{"compound": "WCoCuAl", "space_group": "P4mm", "method": "GGA-PBEsol", "ρ_calc [g/cc]": 11.03, "average nearest-neighbour interatomic distance [Å]": 2.458, "a [Å]": 2.792, "lattice constant c [Å]": 6.436, "mean distance d_avg of the 12 nearest atoms from the W site [Å]": 2.720}
{"compound": "Sn3AsO4F3", "space_group": "R3", "method": "r²SCAN", "ρ_calc [g/cc]": 4.537, "average nearest-neighbour interatomic distance [Å]": 1.901, "a [Å]": 12.15, "lattice constant c [Å]": 4.744}
{"compound": "B20 MnSi", "space_group": "P2_13", "system": "(001) biaxial strain, ε = +0.75%", "method": "r²SCAN", "ρ_calc [g/cc]": 5.768, "average nearest-neighbour interatomic distance [Å]": 2.326, "d_min(Si–first shell) [Å]": 2.326, "longest Si–X distance (X = first-shell neighbor) [Å]": 2.837, "εzz (z normal to the (001) plane) [%]": -0.424, "measured": "unstrained MnSi (P213): density = 5.9 g/cm³ (288 K)"}
{"compound": "Ba2AuAs", "space_group": "R-3m", "method": "r²SCAN", "ρ_calc [g/cc]": 5.983, "average nearest-neighbour interatomic distance [Å]": 3.313, "a [Å]": 4.815, "lattice constant c [Å]": 22.67, "minimum pair distance r_min around Au sites [Å]": 3.466}
{"compound": "BaLaNi2Bi2", "space_group": "P-3m1", "method": "r²SCAN", "ρ_calc [g/cc]": 8.197, "average nearest-neighbour interatomic distance [Å]": 2.884, "a [Å]": 4.510, "lattice constant c [Å]": 9.335, "mean distance d_avg of the 3 nearest atoms from the Bi site [Å]": 2.614}
{"compound": "Sr4Cd4SiGe3", "space_group": "I4mm", "method": "r²SCAN", "ρ_calc [g/cc]": 5.527, "average nearest-neighbour interatomic distance [Å]": 3.000, "a [Å]": 6.434, "lattice constant c [Å]": 15.18, "mean distance d_avg of the 9 nearest atoms from the Sr site [Å]": 3.347}
{"compound": "La4S2TeSeH4", "space_group": "C2/m", "method": "r²SCAN", "ρ_calc [g/cc]": 5.813, "average nearest-neighbour interatomic distance [Å]": 2.609, "a [Å]": 17.61, "lattice parameter b [Å]": 4.121, "lattice constant c [Å]": 7.150, "angle β between the conventional lattice vectors a and c [degrees]": 113.9}
{"compound": "NbAsS", "space_group": "Immm", "method": "r²SCAN", "ρ_calc [g/cc]": 6.283, "average nearest-neighbour interatomic distance [Å]": 2.536, "a [Å]": 3.545, "lattice parameter b [Å]": 4.990, "lattice constant c [Å]": 11.95, "mean distance d_avg of the 6 nearest atoms from the As site [Å]": 2.623}
{"compound": "La4Ni2Zn2BC", "space_group": "I4/mmm", "method": "r²SCAN", "ρ_calc [g/cc]": 6.303, "average nearest-neighbour interatomic distance [Å]": 2.454, "a [Å]": 7.653, "lattice constant c [Å]": 7.437, "average nearest-neighbor distance around C (CN = 2) [Å]": 1.853, "average nearest-neighbor distance around B (CN = 2) [Å]": 1.866}
{"compound": "Fe8B3C", "space_group": "P422", "method": "GGA-PBEsol", "ρ_calc [g/cc]": 7.960, "average nearest-neighbour interatomic distance [Å]": 2.097, "a [Å]": 4.946, "lattice constant c [Å]": 4.188, "mean distance d_avg of the 4 nearest atoms from the Fe site [Å]": 2.119}
{"compound": "Sr3AlPO3", "space_group": "P6_3/mmc", "method": "r²SCAN", "ρ_calc [g/cc]": 3.540, "average nearest-neighbour interatomic distance [Å]": 2.187, "a [Å]": 5.684, "lattice constant c [Å]": 12.37, "mean distance d_avg of the 3 nearest atoms from the Al site [Å]": 1.673}
{"compound": "Fe2CoGa", "space_group": "F-43m", "method": "r²SCAN", "ρ_calc [g/cc]": 8.502, "average nearest-neighbour interatomic distance [Å]": 2.480, "a [Å]": 5.726, "mean distance d_avg of the 8 nearest atoms from the Ga site [Å]": 2.480}
{"compound": "MgZnO2", "space_group": "P4/nmm", "system": "(4,4) superlattice", "method": "r²SCAN", "ρ_calc [g/cc]": 5.304, "average nearest-neighbour interatomic distance [Å]": 2.100, "a [Å]": 2.995, "lattice constant c [Å]": 16.99, "average nearest-neighbor distance around Mg (CN = 6) [Å]": 2.109, "average nearest-neighbor distance around Zn (CN = 6) [Å]": 2.131}
{"compound": "KVOBr3Cl", "space_group": "P1", "method": "r2SCAN+rVV10", "ρ_calc [g/cc]": 3.616, "average nearest-neighbour interatomic distance [Å]": 2.274, "lattice parameter b [Å]": 6.549, "mean distance d_avg of the 14 nearest atoms from the K site [Å]": 3.555}
{"compound": "Lu5Co4Cu", "space_group": "P4/mmm", "method": "r²SCAN", "ρ_calc [g/cc]": 10.92, "average nearest-neighbour interatomic distance [Å]": 2.829, "a [Å]": 3.300, "lattice constant c [Å]": 16.40, "mean distance between the Lu site and its first-shell neighbors [Å]": 2.939}
{"compound": "Mn2FeZn", "space_group": "P4/mmm", "method": "GGA-PBEsol", "ρ_calc [g/cc]": 8.223, "average nearest-neighbour interatomic distance [Å]": 2.447, "a [Å]": 2.890, "lattice constant c [Å]": 5.586, "mean distance d_avg of the 13 nearest atoms from the Mn site [Å]": 2.612}
{"compound": "Mo3SSe3Te2", "space_group": "P3m1", "method": "r2SCAN+rVV10", "ρ_calc [g/cc]": 6.886, "average nearest-neighbour interatomic distance [Å]": 2.557, "a [Å]": 3.355, "lattice constant c [Å]": 20.09, "mean distance d_avg of the 6 nearest atoms from the Mo site [Å]": 2.589}
{"compound": "CrGe2", "space_group": "I4/mmm", "method": "r²SCAN", "ρ_calc [g/cc]": 8.021, "average nearest-neighbour interatomic distance [Å]": 2.557, "a [Å]": 3.204, "lattice constant c [Å]": 7.954, "mean distance d_avg of the 10 nearest atoms from the Ge site [Å]": 2.637}
{"compound": "Cr3Si-type Nb3Rh", "system": "(001) biaxial strain, ε = -0.75%", "method": "r²SCAN", "ρ_calc [g/cc]": 9.388, "average nearest-neighbour interatomic distance [Å]": 2.637, "d_min(Nb–first shell) [Å]": 2.553, "longest Nb–X distance (X = first-shell neighbor) [Å]": 3.155, "εzz (z normal to the (001) plane) [%]": 0.462}
{"compound": "Ti2AuC", "space_group": "R-3m", "method": "r²SCAN", "ρ_calc [g/cc]": 9.114, "average nearest-neighbour interatomic distance [Å]": 2.304, "a [Å]": 3.068, "lattice constant c [Å]": 20.43, "mean distance d_avg of the 3 nearest atoms from the Ti site [Å]": 2.121}
{"compound": "PtCu3Al4", "space_group": "P4/mmm", "method": "r²SCAN", "ρ_calc [g/cc]": 7.656, "average nearest-neighbour interatomic distance [Å]": 2.584, "a [Å]": 3.080, "lattice constant c [Å]": 11.28, "mean distance d_avg of the 14 nearest atoms from the Pt site [Å]": 2.795}
{"compound": "TaAlW6", "space_group": "P4/mmm", "method": "r²SCAN", "ρ_calc [g/cc]": 17.01, "average nearest-neighbour interatomic distance [Å]": 2.746, "a [Å]": 4.485, "lattice constant c [Å]": 6.363, "mean distance d_avg of the 8 nearest atoms from the Al site [Å]": 2.756}
{"compound": "CaLu2Ru", "space_group": "P4/mmm", "method": "r²SCAN", "ρ_calc [g/cc]": 7.698, "average nearest-neighbour interatomic distance [Å]": 2.993, "a [Å]": 3.379, "lattice constant c [Å]": 9.280, "mean distance d_avg of the 9 nearest atoms from the Lu site [Å]": 3.126}
{"compound": "Sn3SeS", "space_group": "Cmcm", "method": "r²SCAN", "ρ_calc [g/cc]": 5.763, "average nearest-neighbour interatomic distance [Å]": 2.808, "a [Å]": 5.751, "lattice parameter b [Å]": 16.35, "lattice constant c [Å]": 5.725, "mean distance between the Sn site and its first-shell neighbors [Å]": 3.268}